Calculated properties

BaAu2GaGe (I-4m2) by PBEsol (remark: without LO-TO splitting) → top zone-centre optical mode 174 1/cm